First-principles data

| Formula | Space group | Functional | States at the Fermi level [per eV per atom] |
|---|---|---|---|
| Cu4 Pt3 | R-3, no. 148 | r²SCAN | 0.59 |
| Co5 Cu1 Ga6 | P2/m, no. 10 | r²SCAN | 0.31 |
| Hf | P63/mmc, no. 194 | r²SCAN | 1.16 |
| LiSr2Pt4Ge3 | P-4m2 | r²SCAN | 0.47 |
| Cu1 In6 La1 | P4/mmm, no. 123 | r²SCAN | 0.29 |
| Cu1 Si3 Sr1 Y1 | Fmmm, no. 69 | r²SCAN | 0.39 |
| Hf1 Rh1 Si2 | Cmcm, no. 63 | r²SCAN | 0.47 |
| Ga2 Ni3 Rh3 | Pmmm, no. 47 | r²SCAN | 0.67 |
| Cu5 Fe1 Pd2 | Pbam, no. 55 | r²SCAN | 0.44 |
| Mn1 Ta2 V3 | P63/mmc, no. 194 | r²SCAN | 0.41 |
| Ge2 Ni1 Sc6 | P-62m, no. 189 | r²SCAN | 0.66 |
| B4 La1 V1 | P6/mmm, no. 191 | r²SCAN | 0.20 |
| Ga1 N1 V2 | R3m, no. 160 | r²SCAN | 0.62 |
| As2 Ca1 Co1 Mn1 | Cm, no. 8 | r²SCAN | 0.32 |
| Ta2NbW5 | I4/mmm | r²SCAN | 0.41 |
| Ni5 P3 Y1 | Cmcm, no. 63 | r²SCAN | 0.53 |